Calculated properties

ωB97X-D3(BJ) gives the gas-phase ligand exchange NbCp(CO)4 + Al(CH3)3 → Nb(CH3)(CO)4 + Al(CH3)2Cp a Nb-C distance (new bond in the first product) of 2.15 Å, a Nb-C Mayer bond order (new bond in the first product) of 1.01, a Hirshfeld charge on the Nb in the first product of 0.47 e, a Al-C distance (new bond in the second product) of 2.26 Å, a Al-C Mayer bond order (new bond in the second product) of 1.88 and a Hirshfeld charge on the Al in the second product of 0.50 e.
HSE06 ΔSCF on r²SCAN+rVV10 geometries gives a C atom (in C6H14O3V; bonded to 3 H and C; one of 4 alike) of the adsorbed product of the step O-H* + VO(OiPr)3 → O-VO(OiPr)2* + iPrOH on hydroxylated α-Al2O3(0001), with 15.3 bridging OH per nm² (coverage 0.73 per nm²) (remark: its lab check passed, but had no case like this; the product may have lower forms) a core-level C 1s binding energy (from the vacuum level of the adsorbate-free surface, calibrated to one measured line) of 289.74 eV.
PBEsol predicts that the band of the N-N stretch of NH2 bonded to Mo and N (mixed with the skeletal bend at Mo bonded to 10 Mo and N; one mode per cell) at the reacting site after the step N2H4 → NHNH2* + H* (N2H4 dissociates at a bond to H) on clean Mo(110) (1.1 nm² cell) (remark: the product may have lower forms) has a mean length of the stretching bonds of 1.443 Å.
B3LYP-D4/C-PCM gives the second transition state in the aqueous cleavage of the Si-Si bond of SiH(OSiH3)(SiH3)-SiH3 (a cluster model of silicon's native oxide) by NH2O⁻ (3 further explicit waters, etchant at 1 mol/L, associative path; at this point: Si-Si breaks) a Si-Si distance (bond to the leaving group) of 3.157 Å and a magnitude of the imaginary frequency of 69 cm-1.
DD-r²SCAN predicts that Zr on Si's site next to interstitial O in α-quartz SiO2 in P3221 (net spin 0 μB at charge 0 and 1 μB at charge -1) (remark: a lower electronic state was found; such values missed their lab check) has a relaxation energy (charge 0, from the geometry of charge -1) of 3.39 eV, a Huang Rhys factor (charge 0, from the geometry of charge -1) of 81, an effective phonon energy (charge 0, along the 0/-1 configuration coordinate) of 39 meV, a relaxation energy (charge -1, from the geometry of charge 0) of 5.57 eV, a Huang Rhys factor (charge -1, from the geometry of charge 0) of 110 and an effective phonon energy (charge -1, along the 0/-1 configuration coordinate) of 47 meV.
RPBE on rescaled rev-vdW-DF2 geometries gives a single S-for-Ti substitution 1.0 Å deep in the Si-terminated C49-TiSi2(021) slab (axes a < c < b, S relaxes off the site) (remark: the same calculation in rev-vdW-DF2 missed its lab check on pure metals; the real surface would probably be partly covered by its own adatoms; metastable, as the impurity lies lower away from the site; reference state: metastable, as a structure with a displaced host atom lies lower) a segregation energy (from the like site 4.5 Å deep, negative if this site is favored) of -2.04 eV.
binary-encounter-Bethe (BEB) theory on G0W0 levels//ωB97X-D3(BJ) gives gaseous W(CO)4(NH3) (name: amminetetracarbonyltungsten) (remark: not checked against measurements) an electron-impact ionization rate coefficient (Maxwellian electrons, kT = 2 eV) of 1.7e-15 m³/s, an electron-impact ionization rate coefficient (Maxwellian electrons, kT = 3 eV) of 8.5e-15 m³/s, an electron-impact ionization rate coefficient (Maxwellian electrons, kT = 5 eV) of 3.9e-14 m³/s and an electron-impact ionization rate coefficient (Maxwellian electrons, kT = 10 eV) of 1.7e-13 m³/s.
PBEsol ΔSCF on r²SCAN+rVV10 geometries predicts that a Sn atom (bonded to 4 N, and to 2 O of the surface) of intact adsorbed Sn(NMe2)4 on clean (-111) face of ZrO2 in the monoclinic phase (coverage 0.75 per nm²) (remark: its lab check passed, but had no case like this; its calibration, in a metal, may not carry over) has a core-level Sn 3d5/2 binding energy (from the vacuum level of the adsorbate-free surface, calibrated to one measured line) of 490.73 eV.
RPBE//rev-vdW-DF2 predicts that the reaction Ni(Me-amd)2* + H* → Ni(Me-amd)* + HMe-amd* on Ni/Si-terminated NiSi(111) precovered with 2.6 H per nm² (1.54 nm² cell, HMe-amd: N,N'-dimethylacetamidine, Me-amd: N,N'-dimethylacetamidinate) (remark: the layer rearranges into a higher form than its reference, and a lower one may exist) has an activation barrier from the separately adsorbed reactants of 1.13 eV.
PBEsol gives a random distribution of In on the Cu sublattice of Cu in Fm-3m (5.8 per 100 lattice sites) a density of states at the Fermi level of 0.29 states/(eV atom).
r2SCAN predicts that Mn in an interstitial position (Mn_i) in zinc-blende GaAs in F-43m (in the lowest form on its migration path) (remark: a rival form or path lies close; this method missed its lab check) has a relaxation volume (charge +1, Fermi level at the valence band top) of 16.6 Å³ and a relaxation volume (charge +1, Fermi level at the conduction band bottom) of 34.4 Å³.
r²SCAN with semicore states predicts that an O atom (bonded to 2 In and 1 Ga at 1.89 to 2.11 Å) in amorphous In-Ga mixed oxide with a molar In-to-Ga ratio of 3:1 (defect-free, quenched sample 8) (remark: such values missed their lab check; a learned potential made the glass) has a quadrupole coupling C_Q of ¹⁷O of 4.25 MHz.
HSE06 predicts that an O-vacancy–H complex near the interface of SiO2 on the basal polar faces of 4H-SiC (2.6 Å into the amorphous SiO2 from interface 1, the Si face, (0001), of 4H-SiC against SiO2) (remark: one site in one model; the carrier is trapped on other atoms nearby; the passivant doesn't stay bonded at the defect; not checked against measurements) has a binding energy (positive if bound) relative to a free H atom (charge +1 before and after) of 3.51 eV.
LDA gives 3.12 cat.% Mg-doped tetragonal Hf0.5Zr0.5O2 (P42/nmc) with 1.56% compensating plus 1.56% uncompensated vacancies on the O sites (stress-free, one quasi-random Zr16Hf15MgO62 cell) (remark: not checked against measurements) a shortest edge of the pseudocubic cell of 5.013 Å, a middle edge of the pseudocubic cell of 5.016 Å and a longest edge of the pseudocubic cell of 5.089 Å.
B2GP-PLYP-D3(BJ)//ωB97X-D3(BJ) gives hfac⁻ formation by DEA to gaseous Pt(OH)(1,1,1,5,5,5-hexafluoropentane-2,4-dionato), with Pt(OH) as the neutral co-fragment (hfac: hexafluoroacetylacetonato) (remark: not checked against measurements) a thermochemical threshold energy at 0 K of -0.42 eV.
r2SCAN predicts that a Zn atom (bonded to 3 O; to 4 O without the defect; 2.55 Å from the defect) at an O vacancy holding one H (charge +1; as H on metal; the missing O was bonded to 1 Ga and 3 Zn; nearest metals Ga at 1.9 Å, Zn at 2.0 Å, Zn at 2.5 Å, Zn at 2.6 Å and Zn at 3.5 Å) in amorphous Ga-Zn mixed oxide with a molar Ga-to-Zn ratio of 1:2 (remark: not checked against measurements; a learned potential made the glass; without the cell's charged background, about 0.2 eV higher per unit of positive charge; with the core hole its sign may differ) has an initial-state Zn 1s binding-energy shift (relative to its element's mean in the defect-free film) of 0.60 eV and an initial-state Zn 1s binding-energy shift (relative to the same atom without the defect) of 0.36 eV.